DFT results

We ran LAK on r2SCAN geometries on a Ga atom (bonded to 4 O; 3.35 Å from the defect) at interstitial H (charge +1; as a hydroxyl; nearest metals In at 2.4 Å, In at 2.6 Å, Ga at 2.9 Å, Ga at 3.0 Å and Zn at 3.2 Å) in amorphous InGaZnO4 of low density (5.24 g/cm³) (remark: such values missed their lab check; a learned potential made the glass) and found that its quadrupole coupling C_Q of ⁷¹Ga is 13.7 MHz.